Simulation summary

According to r²SCAN+U, at the ground state's structure, Na<sub>3</sub>LaH<sub>2</sub>O<sub>2</sub> [#139] has an estimated depth of Ce³⁺'s 5d level below the conduction band of 0.25 eV.
According to r²SCAN+U, at the ground state's structure, Cs16Rb8La8H4OF42 [P1] (site: La1) has an estimated depth of Ce³⁺'s 5d level below the conduction band of 1.16 eV.